First-principles data

Formula  Symmetry  Functional  n(0)  High-frequency relative permittivity  RI at 589 nm  Birefringence Δn at long wavelengths  Birefringence (λ = 589 nm)  Abbe value
K₂FeO₄ (potassium ferrate(VI))  Pnma  r²SCAN+U shifted to the HSE06 gap  1.90  3.61  1.98  0.029  0.031  14